Compound  Space group  System  Functional  Remark  Result
BiMnSe$_{2}$I  C2/m, No. 12  Pb$_\text{Bi}$ defect, sublattice concentration 1/6  r²SCAN  not the ground state  cell spin magnetic moment 29 μ_B; maximum local spin moment 4.544 μ_B
ZnCuAuHf(110) slab  F$\bar{4}$3m, No. 216  d$_{slab}$ = 6.7 Å  r²SCAN  -  electronic density of states near the Fermi level (within about 0.2 eV) 0.589 states/eV per atom